MoSi2 (I4/mmm, tetragonal), phosphorus atoms randomly occupying silicon lattice sites, defect-to-lattice-site ratio 3.2:100, corresponding to 5% of the silicon positions by PBEsol => typical d_NN(P–P) 5.13 Å, typical nearest-neighbor distance from P to Mo 2.55 Å, typical nearest-neighbor distance from P to Si 2.59 Å, typical d_NN(Mo–Mo) 3.19 Å, typical nearest-neighbor distance from Mo to Si 2.59 Å, typical d_NN(Si–Si) 2.57 Å
CoSi (P213, cubic), phosphorus atoms randomly occupying silicon lattice sites, defect-to-lattice-site ratio 3.1:100, corresponding to 6% of the silicon positions by PBEsol => typical d_NN(P–P) 3.66 Å, typical nearest-neighbor distance from P to Si 2.73 Å, typical nearest-neighbor distance from P to Co 2.25 Å, typical d_NN(Si–Si) 2.69 Å, typical nearest-neighbor distance from Si to Co 2.30 Å, typical d_NN(Co–Co) 2.69 Å
WSi2 (I4/mmm, tetragonal), phosphorus atoms randomly occupying silicon lattice sites, defect-to-lattice-site ratio 5.8:100, corresponding to 9% of the silicon positions by PBEsol => typical d_NN(P–P) 3.04 Å, typical nearest-neighbor distance from P to W 2.56 Å, typical nearest-neighbor distance from P to Si 2.61 Å, typical d_NN(W–W) 3.18 Å, typical nearest-neighbor distance from W to Si 2.59 Å, typical d_NN(Si–Si) 2.59 Å
amorphous phase of W65P35, quenched from the melt by PBEsol (remark: a learned potential made the glass) => P-to-closest-P separation (typ.) 2.83 Å, typical nearest-neighbour distance from P to W 2.39 Å, W-to-closest-W separation (typ.) 2.67 Å
amorphous phase of Cu80P20, quenched from the melt by PBEsol (remark: a learned potential made the glass) => P-to-closest-P separation (typ.) 3.55 Å, typical nearest-neighbour distance from P to Cu 2.26 Å, Cu-to-closest-Cu separation (typ.) 2.45 Å
Al (Fm-3m, cubic), phosphorus atoms randomly occupying aluminum lattice sites, c = 2.9/100 per lattice site by PBEsol => typical d_NN(P–P) 4.57 Å, typical nearest-neighbor distance from P to Al 2.60 Å, typical d_NN(Al–Al) 2.81 Å
Ru (P63/mmc, hexagonal), phosphorus atoms randomly occupying ruthenium lattice sites, c = 3.1/100 per lattice site by PBEsol => typical d_NN(P–P) 3.82 Å, typical nearest-neighbor distance from P to Ru 2.54 Å, typical d_NN(Ru–Ru) 2.61 Å